rev-vdW-DF2 run on SiO2 (amorphous, surface OH: 4.1 nm⁻²), band of the O-H stretch of hydrogen-bonded OH bonded to Si (one mode per cell) at the reacting site after the step O-H* + HfCl4 → O-HfCl3* + HCl, 1.5 nm² cell (remark: not checked against measurements; one small patch, and a learned potential made the glass; the product may have lower forms) finished: infrared intensity (per cell, field normal to the surface) = 21 km/mol
PBEsol run on clean Si(111)-2×2 with adatoms, band of the Si-B stretch of BH3 bonded to Si (mixed with the motion of the slab's own bonds; one mode per cell) at the reacting site after the step B2H6(g) → BH3* + BH3(g) (at an adatom and the nearest rest atom (bare Si and bare Si)), 1.5 nm² cell (remark: not checked against measurements; the product may have lower forms; rough, from few k-points) finished: infrared intensity (per cell, summed over both in-plane directions) = 3.8 km/mol
r2SCAN+rVV10 run on β-Si3N4(0001) with 6.0 NH2 and 6.0 NH per nm², band of the rock of CH3 bonded to Si (the highest in wavenumber of 3 such; 3 modes per cell) at the reacting site after the step N-H* + SiMe3Cl → N-SiMe3* + HCl, 1.5 nm² cell (remark: not checked against measurements; the product may have lower forms) finished: infrared intensity (per cell, field normal to the surface) = 31 km/mol